| Crystal | Symmetry | System | Method | Remark | Result |
|---|---|---|---|---|---|
| wurtzite BeS | - | -0.75% biaxial strain in the (11-20) plane | r2SCAN meta-GGA | - | strain energy per atom 1.213 meV/atom; average of the two in-plane principal stresses (tension taken as positive) -1.707 GPa |
| ordered Ge₀.₇₅Si₀.₂₅ | #160 | +2% biaxial strain in the (0001) plane, other dimensions held | DFT (PBEsol) | - | strain energy per atom 9.982 meV/atom; average of the two in-plane principal stresses (tension taken as positive) 3.460 GPa |
| Zn₅CdS₄Se₂ | #156 | +6.75% shear strain between [0001] and [11-20] | DFT (PBEsol) | - | strain energy per atom 7.045 meV/atom; shear component of the stress tensor 1.572 GPa |
| ZnMg₅O₆ | #155 | -0.5% biaxial strain in the (0001) plane | r2SCAN meta-GGA | - | strain energy per atom 0.542 meV/atom; average of the two in-plane principal stresses (tension taken as positive) -1.412 GPa |
| SnCdLi₂Br₆ | #146 | +1.5% biaxial strain in the (10-10) plane | rev-vdW-DF2 | - | strain energy per atom 1.399 meV/atom; average of the two in-plane principal stresses (tension taken as positive) 0.536 GPa |
| CsSbCl₆ | #148 | +2.4% biaxial strain in the (0001) plane, other dimensions held | DFT (PBEsol) | - | strain energy per atom 1.370 meV/atom; average of the two in-plane principal stresses (tension taken as positive) 0.274 GPa |
| pyrite PtN₂ | - | +1.5% uniaxial strain along [001] | DFT (PBEsol) | - | strain energy per atom 4.647 meV/atom; σ_uniaxial (tensile > 0) 10.55 GPa |
| Ag₂CuSr₃As₃ | #155 | -1% biaxial strain in the (10-10) plane | PET-OMAD-S (machine-learned potential) | - | strain energy per atom 1.784 meV/atom; average of the two in-plane principal stresses (tension taken as positive) -1.184 GPa |
| AuInI₂ | #12 | +0.5% uniaxial strain along [100] | MACE-MPA-0 (machine-learned potential) | - | strain energy per atom 0.011 meV/atom; σ_uniaxial (tensile > 0) 0.017 GPa |
| Zn₂BeCdS₄ | #156 | +4.5% shear strain between [1-100] and [0001] | r2SCAN meta-GGA | - | strain energy per atom 3.139 meV/atom; shear component of the stress tensor 1.136 GPa |
| Y2In2AlN5 | R-3m | +4.5% shear strain between [0001] and [11-20] | DFT (PBEsol) | - | strain energy per atom 6.969 meV/atom; shear component of the stress tensor 4.001 GPa |
| Sn₂Ba₃O₇ | #65 | -1% biaxial strain in the (001) plane | DFT (PBEsol) | - | strain energy per atom 1.718 meV/atom; average of the two in-plane principal stresses (tension taken as positive) -1.840 GPa |
| MgGeN₂ | #166 | -1.5% biaxial strain in the (10-10) plane | N12 | - | strain energy per atom 6.525 meV/atom; average of the two in-plane principal stresses (tension taken as positive) -7.522 GPa |
| SnCdS₂ | #12 | +1.2% biaxial strain in the (001) plane | CHGNet 0.3.0 (machine-learned potential) | - | strain energy per atom 0.949 meV/atom; average of the two in-plane principal stresses (tension taken as positive) 0.503 GPa |
| ordered Ge₀.₁₂₅Si₀.₈₇₅ | #115 | +4.5% biaxial strain in the (001) plane | DFT-LDA | - | strain energy per atom 37.96 meV/atom; average of the two in-plane principal stresses (tension taken as positive) 6.404 GPa |
| ZnTe | #216 | -2.4% uniaxial strain along [110] | r2SCAN meta-GGA | - | strain energy per atom 3.817 meV/atom; σ_uniaxial (tensile > 0) -1.754 GPa |
| TiLa₂MgO₆ | #12 | -1.2% uniaxial strain along [001] | CHGNet 0.3.0+D3(BJ) (machine-learned potential) | - | strain energy per atom 1.109 meV/atom; σ_uniaxial (tensile > 0) -2.438 GPa |
| α-As₂Te₃ | #12 | -2% biaxial strain in the (001) plane | SCAN+rVV10 | - | strain energy per atom 4.620 meV/atom; average of the two in-plane principal stresses (tension taken as positive) -1.318 GPa |
| ZrAgAl | P-6m2 | +1.5% uniaxial strain along [0001] | MACE-MPA-0 (machine-learned potential) | - | strain energy per atom 1.219 meV/atom; σ_uniaxial (tensile > 0) 1.373 GPa |
| HfSSe | #156 | -4.5% biaxial strain in the (0001) plane, other dimensions held | r2SCAN+D3(BJ) | - | strain energy per atom 56.24 meV/atom; average of the two in-plane principal stresses (tension taken as positive) -9.157 GPa |
| Zn₃Hg₂SSe₄ | #160 | +3.6% biaxial strain in the (11-20) plane | DFT (PBEsol) | - | strain energy per atom 19.54 meV/atom; average of the two in-plane principal stresses (tension taken as positive) 3.551 GPa |
| wurtzite InN | P63mc | -2.4% uniaxial strain along [11-20], other dimensions held | PET-MAD-S 1.6 (machine-learned potential) | - | strain energy per atom 6.276 meV/atom; σ_uniaxial (tensile > 0) -5.505 GPa |
| ordered LiCl₀.₅I₀.₅ | #122 | -3% biaxial strain in the (001) plane | r2SCAN meta-GGA | - | strain energy per atom 3.200 meV/atom; average of the two in-plane principal stresses (tension taken as positive) -0.691 GPa |
| ordered AlP₀.₅As₀.₅ | #160 | +2.25% biaxial strain in the (0001) plane, other dimensions held | r2SCAN meta-GGA | - | strain energy per atom 13.52 meV/atom; average of the two in-plane principal stresses (tension taken as positive) 4.256 GPa |
| Ga₃InPAs₃ | #160 | +3% uniaxial strain along [1-100], other dimensions held | r2SCAN meta-GGA | - | strain energy per atom 8.299 meV/atom; σ_uniaxial (tensile > 0) 3.675 GPa |
| cubic MoBaO₃ | - | +2.4% biaxial strain in the (001) plane | PBEsol+U | doubtful | strain energy per atom 13.24 meV/atom |
| MgCdZn2TeSe3 | Cm | +2.25% shear strain between [010] and [001] | DFT (PBEsol) | - | strain energy per atom 0.862 meV/atom; shear component of the stress tensor 0.471 GPa |
| Mg2Zn3S5 | R3m | +1.12% shear strain between [1-100] and [11-20] | CHGNet 0.3.0 (machine-learned potential) | - | strain energy per atom 0.124 meV/atom; shear component of the stress tensor 0.191 GPa |
| Ruddlesden-Popper SnBa₂O₄ | - | +1.5% uniaxial strain along [100] | PET-MAD-S 1.6 (machine-learned potential) | - | strain energy per atom 1.826 meV/atom; σ_uniaxial (tensile > 0) 2.321 GPa |
| L12 Ni3Sn | Pm-3m | +0.8% uniaxial strain along [001] | PET-OMAD-S (machine-learned potential) | - | strain energy per atom 0.413 meV/atom; σ_uniaxial (tensile > 0) 1.355 GPa |
| α-GeTe | R3m | +3.6% shear strain between [11-20] and [1-100] | rSCAN | - | strain energy per atom 4.031 meV/atom; shear component of the stress tensor 1.273 GPa |
| AlInB₂N₄ | #6 | -2.25% uniaxial strain along [001], other dimensions held | DFT (PBEsol) | - | strain energy per atom 7.149 meV/atom; σ_uniaxial (tensile > 0) -11.07 GPa |